Formula, Case, Functional, Remark, Result
the gas-phase ion-pair formation e⁻ + S(O)H2 → S(O)H⁺ + H⁻ + e⁻, -, ωB97M-V//ωB97X-D3(BJ), not checked against measurements, thermochemical threshold energy at 0 K 11.58 eV
amorphous HfO₂ surface with an OH density of 6.7 nm⁻², "WCl5 adsorbed, 1.19 nm² of surface per supercell", r²SCAN+rVV10, not checked against measurements; includes a rearrangement of the surface; one patch of a glass that a learned potential made, molecular adsorption energy (negative if bound) -3.05 eV
amorphous indium gallium oxide with an atomic In:Ga ratio of 3:1, "O atom (bonded to 2 In and 1 Ga at 1.84 to 2.38 Å), undefected host, quenched structure no. 1", LAK on r²SCAN geometries, such values missed their lab check; a learned potential made the glass, quadrupole coupling C_Q of ¹⁷O 4.85 MHz
"O adsorbed on clean RuAl(110), coverage 8.0 nm⁻²", "periodic surface cell, 1.00 nm² in area", r²SCAN+rVV10, "a rebuilt layer, which a real surface needn't reach; from a provisional projection; r2SCAN+rVV10's magnetism here may be an artefact", mean ICOHP of the intact back bonds to Al before the modification (surface Ru bonded to 1 O of the added atoms) -1.95 eV; mean ICOHP of the intact back bonds to Al after the modification (surface Ru bonded to 1 O of the added atoms) -1.33 eV
adsorbed H atom on the Ru(101̄0) surface, "1.4 H/nm², most stable site", rev-vdW-DF2, this method missed its lab check on pure metals, "adsorption energy (H taken from gaseous ½ H2, negative if exothermic) -0.56 eV"
unimolecular gas-phase decomposition of Ge(NH₂)₂ to Ge(NH₂) + NH₂, -, CCSD(T)//ωB97X-D3(BJ), not checked against measurements, bond dissociation energy at 0 K 3.61 eV
La-doped wurtzite Ga₀.₇₅Sc₀.₂₅N with La on 16.7% of cation sites, "zero stress, one Ga₂₈Sc₁₂La₈N₄₈ SQS supercell, best unconstrained minimum-energy path found for switching 48 f.u.", r²SCAN+rVV10, -, volume per cation site (at the transition state) 27.35 Å³; c/a ratio (at the transition state) 1.579; theoretical band gap (at the transition state) 1.83 eV
the aqueous cleavage of the Si-O bond of Si(OSiH3)(OH)2-OSiH3 (a cluster model of SiO2) by HF, "no further explicit waters, etchant at 1 mol/L, associative path", ωB97M-V/SMD//B3LYP-D4, this method missed its lab check, gas-phase electronic part of the Gibbs energy barrier at 25 °C 63.6 kJ/mol; continuum solvation part of the Gibbs energy barrier at 25 °C -13.6 kJ/mol; zero-point part of the Gibbs energy barrier at 25 °C 11.7 kJ/mol; thermal enthalpy part of the Gibbs energy barrier at 25 °C -5.4 kJ/mol; entropic (-TΔS) part of the Gibbs energy barrier at 25 °C 42.3 kJ/mol
the gas-phase reaction SnCp2 → SnCp + Cp, -, ωB97M(2)//PBE0-D3(BJ), not checked against measurements, bond dissociation enthalpy at 298 K 284.1 kJ/mol
"cerium-doped ZrO₂ in the polar Pca2_1 phase, Ce on 6.25% of cation sites", "in-plane lattice fixed to the polar phase's (001) plane at -3% biaxial strain, most stable orientation of this phase, one Zr₃₀Ce₂O₆₄ special quasirandom structure", r2SCAN, not checked against measurements, energy relative to the polar Pca21 film -59.6 meV per formula unit
an adlayer of NH3 on Pt(111), 1.29 nm² cell, RPBE//rev-vdW-DF2, -, mean adsorption energy per adsorbate (negative if bound) (0.8 per nm²) -0.62 eV; mean adsorption energy per adsorbate (negative if bound) (3.1 per nm²) -0.35 eV; mean adsorption energy per adsorbate (negative if bound) (4.7 per nm²) -0.14 eV
reaction 2 Al(CH3CH(CH2)CH3)3(g) + NiCp(NO)(g) → NiAl(s) + AlCp(g) + 6 CH3C(CH2)CH3(g) + 3 H2(g) + NO(g), -, ωB97M-V with measured sublimation enthalpies and rev-vdW-DF2's formation energy of the solid, this method missed its lab check, reaction enthalpy at 298 K 2.86 eV